Calculated properties

With r²SCAN, we obtain for the (11-20) face of PdPtBi2 in P-3m1 a work function Φ of 4.38 eV.
With r2SCAN+rVV10, we obtain for the (24-1) surface of LiSnTe2 in C2/c a work function Φ of 4.78 eV.
Calculations on the (1 1 1) face of Pd4SnSb in Pnma with r²SCAN yield a work function Φ of 4.56 eV.
With r²SCAN, we obtain for the (1 1 2) face of MgNi2Si2 in Cmcm (spin-unpolarized) a work function Φ of 4.57 eV.